DFT results

With r²SCAN, we obtain for Zr3Zn2Al3 [Cmcm, orthorhombic] a resistivity times mean free path along worst axis of 29.4 ×10⁻¹⁶ Ω m².

Calculations on Au6In2Ga [P-3m1, trigonal] with r²SCAN yield a resistivity times mean free path along worst axis of 18.4 ×10⁻¹⁶ Ω m².

With r²SCAN, we obtain for NiRh2Sn4 [C2/m] a resistivity times mean free path along worst axis of 27.9 ×10⁻¹⁶ Ω m².

With r²SCAN, we obtain for Sc2SiP [Cmcm, orthorhombic] a resistivity times mean free path along worst axis of 38.9 ×10⁻¹⁶ Ω m².

With r²SCAN, we obtain for RhIr2 [P-3m1] a resistivity times mean free path along worst axis of 5.10 ×10⁻¹⁶ Ω m².

With r²SCAN, we obtain for Sr3Ca2Ag4 [C2/m, monoclinic] a resistivity times mean free path along worst axis of 30.1 ×10⁻¹⁶ Ω m².

With r²SCAN, we obtain for ZnZr4N3 [P63/mmc] a resistivity times mean free path along worst axis of 23.7 ×10⁻¹⁶ Ω m².

Calculations on LaCuAu4Ga2 [R-3m] with r²SCAN yield a resistivity times mean free path along worst axis of 34.3 ×10⁻¹⁶ Ω m².

With r²SCAN, we obtain for Zr5RuRh4 [P4/mmm, tetragonal] a resistivity times mean free path along worst axis of 9.33 ×10⁻¹⁶ Ω m².

Calculations on BaPdAgSn2 [P4/nmm, tetragonal] with r²SCAN yield a resistivity times mean free path along worst axis of 26.3 ×10⁻¹⁶ Ω m².

Calculations on LaZnIn3 [I-4m2, tetragonal] with r²SCAN yield a resistivity times mean free path along worst axis of 37.8 ×10⁻¹⁶ Ω m².

With r²SCAN, we obtain for ZrNi9Zn2 [P4/mmm, tetragonal] a resistivity times mean free path along worst axis of 34.3 ×10⁻¹⁶ Ω m² and a spin polarisation of current of 9 %.

With r²SCAN, we obtain for CrNi5Pd2 [I4/mmm, tetragonal] a resistivity times mean free path along worst axis of 12.7 ×10⁻¹⁶ Ω m² and a spin polarisation of current of 11 %.

Calculations on Fe2Pt2Cu [C2/m, monoclinic] with r²SCAN yield a resistivity times mean free path along worst axis of 11.8 ×10⁻¹⁶ Ω m² and a spin polarisation of current of 55 %.

Calculations on CaPtSi [P21/c, monoclinic] with r²SCAN yield a resistivity times mean free path along worst axis of 62.1 ×10⁻¹⁶ Ω m².

Calculations on La2Pt2Zn [P4/mbm] with r²SCAN yield a resistivity times mean free path along worst axis of 17.1 ×10⁻¹⁶ Ω m².

Calculations on CoRuRh2 [P4/mmm] with r²SCAN yield a resistivity times mean free path along worst axis of 7.92 ×10⁻¹⁶ Ω m² and a spin polarisation of current of -6 %.

Calculations on InTa5S8 [C2/m, monoclinic] with r²SCAN yield a resistivity times mean free path along worst axis of 81.3 ×10⁻¹⁶ Ω m².

With r²SCAN, we obtain for ZrTiZn6 [P-6m2] a resistivity times mean free path along worst axis of 15.7 ×10⁻¹⁶ Ω m².

Calculations on Ba4AgI2Br [P2/m, monoclinic] with r²SCAN+rVV10 yield a resistivity times mean free path along worst axis of 66.6 ×10⁻¹⁶ Ω m².

With r²SCAN, we obtain for Sr5Mg4In4 [I4/m] a resistivity times mean free path along worst axis of 41.1 ×10⁻¹⁶ Ω m² and a spin polarisation of current of 22 %.

With r²SCAN+rVV10, we obtain for CeAuSb2 [P4/nmm] a resistivity times mean free path along worst axis of 79.1 ×10⁻¹⁶ Ω m².

With r²SCAN, we obtain for Ca3La2Ru2 [C2/m, monoclinic] a resistivity times mean free path along worst axis of 45.1 ×10⁻¹⁶ Ω m².

With r²SCAN, we obtain for ScHf5C6 [C2/m] a resistivity times mean free path along worst axis of 18.2 ×10⁻¹⁶ Ω m².